Calculated properties

We ran r²SCAN+rVV10 on acetone adsorbed on Ir(111), with a quarter layer of O in fcc hollows (2×2) (adsorbed without dissociation, 0.98/nm²) and found that its shortest O-Ir bond length between adsorbate and surface is 2.12 Å, its maximum adsorption-induced C–O bond length change is 0.026 Å and its largest Δr(C–C) upon adsorption is -0.026 Å.